Simulation summary

Calculations on Pd6AsS (Pmc21) with HSEsol yield a net magnetic moment μ of 0.00 μB/atom.
With r2SCANh, we obtain for tri-alpha-PbO2-type zinc tantalate a net magnetic moment μ of 0.00 μB/atom.
Calculations on orthorhombic thallium metaniobate (Amm2, #38) with DFT (r2SCAN) yield a net magnetic moment μ of 0.00 μB/atom.
Calculations on Hf5Ti2N8 (Cmcm) with DFT (r2SCAN) yield a net magnetic moment μ of 0.00 μB/atom.
With r2SCAN+U+rVV10, we obtain for triclinic nickelous nitrate (P$\bar{1}$, #2) a net magnetic moment μ of 0.00 μB/atom.
Calculations on cubic Ti$_{2}$WNi (Fm$\bar{3}$m, #225) with DFT (r2SCAN) yield a net magnetic moment μ of 0.00 μB/atom.
With DFT (r2SCAN), we obtain for rhombohedral CaPtO$_{3}$ (R$\bar{3}$, #148) a net magnetic moment μ of 0.00 μB/atom.
With HSE06+D3, we obtain for rhombohedral Ru$_{5}$Os$_{3}$PdPt (R$\bar{3}$m, #166) a net magnetic moment μ of 0.08 μB/atom.
With hybrid DFT (HSE06), we obtain for tetragonal ferric niobate (I4$_{1}$md, #109) a net magnetic moment μ of 0.00 μB/atom.
With DFT (r2SCAN), we obtain for orthorhombic Sc$_{3}$Ru$_{2}$GaGe$_{2}$ (Cmcm, #63) a net magnetic moment μ of 0.00 μB/atom.
Calculations on rhombohedral Nb$_{2}$O$_{3}$(SO$_{4}$)$_{2}$ (R32, #155) with r2SCAN+rVV10 yield a net magnetic moment μ of 0.00 μB/atom.
Calculations on orthorhombic Ba$_{2}$MgS$_{3}$ (Pnma, #62) with HSEsol yield a net magnetic moment μ of 0.00 μB/atom.
With r2SCAN+rVV10, we obtain for monoclinic calcium thiocyanate (C2/c, #15) a net magnetic moment μ of 0.00 μB/atom.
Calculations on monoclinic Fe$_{2}$Pt$_{5}$ (C2/c, #15) with DFT (r2SCAN) yield a net magnetic moment μ of 1.21 μB/atom.
Calculations on orthorhombic MgHfSi$_{2}$O$_{7}$ (Imma, #74) with DFT (r2SCAN) yield a net magnetic moment μ of 0.00 μB/atom.
With hybrid DFT (HSE06), we obtain for tetragonal CaCdO$_{2}$ (I4$_{1}$/amd, #141) a net magnetic moment μ of 0.00 μB/atom.